Computed values

optB88-vdW gives an Al dopant on a Ge site in NaGeSbO5 in C2/c (1 in 6) a theoretical largest spacing between adjacent energy levels near the Fermi level of 2.227 eV and a theoretical highest occupied to lowest unoccupied eigenvalue gap of 0.000 eV.

HSE06 predicts that an Ag dopant on a Sn site in strontium stannate (SrSnO3) in Imma (25% Ag) (remark: doubtful: the cell isn't fully relaxed) has a theoretical largest spacing between adjacent energy levels near the Fermi level of 1.043 eV, a theoretical highest occupied to lowest unoccupied eigenvalue gap of 0.000 eV, a cell spin magnetic moment of 0.750 Bohr magnetons and a max. atomic spin moment m_s of 0.320 Bohr magnetons. Experimentally, undoped SrSnO3 (Pnma) has a band gap of 3.93 eV.

PBEsol predicts that a neutral Fe-on-Ge antisite in HfFeGe in P4/nmm (24-atom cell) (remark: doubtful: the average over energy may be far from the value at the Fermi level itself, and can even change the other way) has an electronic density of states near the Fermi level (within about 0.4 eV) of 0.853 states/eV per atom.

PBEsol predicts that a film with its surfaces parallel to the (100) planes of PdAg4Sn (about 9 Å thick (on the ordered crystal's own axes), with Cu for the outermost Ag) has an average distance from each atom to its closest neighbor of 2.604 Å, a thickness between the outermost atoms of 5.578 Å and a substituent–host NN distance in the slab of 2.557 Å.

optB86b-vdW predicts that S substituting for O in Na3WO4Cl in P4/nmm (1 in 16) (remark: doubtful: it includes the strain energy of another functional's geometry) has a substitution energy of 2.77 eV.

AM05 predicts that ordered K0.5Rb0.5CdF3 in Fm-3m (remark: doubtful: the cell and its end members may not have kept one structure) has an energy of mixing ΔE_mix (reference states: RbCdF3 and KCdF3, both in space group Pm-3m) of 0.244 meV per atom.

PET-OMAD-S+D3(BJ) (machine-learned potential) predicts that ordered Mg0.25Cd0.75Se0.25Te0.75 in Pm has a cell volume per atom of 31.2 Å³ per atom.

r2SCAN gives a neutral Cr-site vacancy (4-fold site) in MgCr6P4 in P-6m2 (33-atom cell) (remark: doubtful: it relaxed to a cell whose proportions differ from the given one's by over 8%) an electronic density of states near the Fermi level (within about 0.4 eV) of 0.527 states/eV per atom, an electron spin polarization in an energy window around E_F of 9.38 %, a cell spin magnetic moment of 25.07 Bohr magnetons and a max. atomic spin moment m_s of 2.300 Bohr magnetons.

r2SCAN+D3(BJ) predicts that a neutral B-site vacancy (site 1 of 2) in ordered Ga0.5Al0.5BP2 in Cm (32-atom cell) (remark: doubtful) has a cell spin magnetic moment of 0.475 Bohr magnetons and a max. atomic spin moment m_s of 0.228 Bohr magnetons.

r2SCAN gives a F dopant on an O site in K4IrO4 in C2/m (1 in 16) a max. atomic spin moment m_s of 1.359 Bohr magnetons.

vdW-DF2 predicts that a Na dopant on a Bi site in trirutile-type MgBi2O6 (1 in 8) has a cell spin magnetic moment of 3.994 Bohr magnetons and a max. atomic spin moment m_s of 0.548 Bohr magnetons.

HSE06 gives CaAl2O4 in P21/m a theoretical largest spacing between adjacent energy levels near the Fermi level of 6.915 eV and a theoretical highest occupied to lowest unoccupied eigenvalue gap of 6.915 eV.

PBEsol gives the RuRhTe4 (001) surface in P2_1/c (12.8 Å film) a work function Φ of 4.57 eV.

PBEsol predicts that Ni substituting for Si (site 1 of 2) in B3Si in Imma (1 in 8) has a substitution energy of 2.23 eV.

LAK predicts that a Mo dopant on an Al site (13-fold site) in Fe3Al2Si3 in P-1 (1 in 8) (remark: doubtful) has a theoretical highest occupied to lowest unoccupied eigenvalue gap of 0.184 eV.

optPBE-vdW gives a Cd dopant on an Al site (site 2 of 2) in Al2B4N5As in R3 (1 in 8) a cell spin magnetic moment of 0.999 Bohr magnetons and a max. atomic spin moment m_s of 0.150 Bohr magnetons.

PBEsol predicts that Ta2Ti3NbW8Cr2 in Pm has a theoretical bandgap of 0.00 eV.

HSE06 gives a (001) slab of magnesium titanate (MgTiO3) in P-1 (10.1 Å film) an average distance from each atom to its closest neighbor of 1.844 Å, a distance between the top and bottom atomic planes of the slab of 8.705 Å and a shortest interatomic distance of 1.706 Å.

HSE06 predicts that the Ti2Cu3Si (10-10) surface in P6_3/mmc (4.2 Å film) (remark: doubtful: it includes the strain energy of another functional's geometry) has a γ_surf of 1.92 J/m².

optB88-vdW gives an Y dopant on a La site in LaIr2Al3 in P6/mmm (1 in 6) (remark: doubtful: it includes the strain energy of another functional's geometry) a substitution energy of -0.28 eV.

PET-OMat-S (machine-learned potential) predicts that the LiSrBi (100) surface in Pnma (4.0 Å film) (remark: doubtful: the cells may differ in a second way, such as a distortion that only some of them made, so their differences needn't come from the stated change) has a γ_surf of 0.47 J/m².

HSE06 predicts that a Mn dopant on a Cu site (site 1 of 4) in Mg3Cu8In in Cm (1 in 24) (remark: doubtful: it includes the strain energy of another functional's geometry) has a substitution energy of 0.31 eV.

LDA predicts that ordered In0.1Ga0.1Al0.8As0.4Sb0.6 in Pm has a ΔH_f of -0.22 eV atom⁻¹.

PBEsol gives ordered Sr0.5Ca0.5Mg2O3 in C2/m a conduction-band effective mass of 0.38 m₀.